A C atom (bonded to 3 H and Al; one of 2 alike) of intact adsorbed AlMe2(OiPr) on bare non-crystalline InGaZnO4 (coverage 0.86 per nm²) was studied in r2SCAN ΔSCF on r2SCAN+rVV10 geometries (remark: not checked against measurements; one small patch, and a learned potential made the glass), where its initial-state part of the C 1s shift (relative to C bonded to 3 H and Al in gaseous AlMe2(OiPr)) equals 0.11 eV.